{"formula": "amorphous Ga-Zn mixed oxide with a molar Ga-to-Zn ratio of 1:1", "case": "Zn atom (bonded to 4 O at 1.85 to 2.03 Å), pristine, quenched model 7", "xc": "r2SCAN", "remark": "such values missed their lab check; a learned potential made the glass", "⁶⁷Zn NQCC (C_Q) [MHz]": -23.6, "η_Q": 0.77}
{"formula": "amorphous Ga-Zn oxide (Ga:Zn = 1:5)", "case": "Zn atom (bonded to 4 O; 3.16 Å from the defect) at an O vacancy (charge 0; the missing O was bonded to 5 Zn; nearest metals Zn at 1.9 Å, Zn at 2.0 Å, Zn at 2.1 Å, Zn at 2.4 Å and Zn at 2.6 Å)", "xc": "LAK on r2SCAN geometries", "remark": "such values missed their lab check; a learned potential made the glass", "⁶⁷Zn NQCC (C_Q) [MHz]": 35.5}